Calculated properties

LDA predicts that substitutional germanium (Ge_C) in 3R graphite (C) (1/50 substitution) (remark: doubtful: it includes the strain energy of another functional's geometry) has a substitutional energy of 5.48 eV.
r²SCAN predicts that an antimony dopant on a silicon site (Sb_Si) (site 1 of 4) in SiO2 (P1) (1/16 substitution) (remark: doubtful: it includes the strain energy of another functional's geometry) has a substitutional energy of 6.46 eV.
SevenNet-0 (machine-learned potential) gives a cobalt dopant on a nickel site (Co_Ni) in hafnium nickel silicide HfNiSi2 (P4/nmm) (1/8 substitution) a substitutional energy of -0.05 eV.
r2SCAN+rVV10 gives a silver dopant on a palladium site (Ag_Pd) in calcium palladium germanide CaPd4Ge2 (P42/mnm) (1/16 substitution) a substitutional energy of 0.95 eV.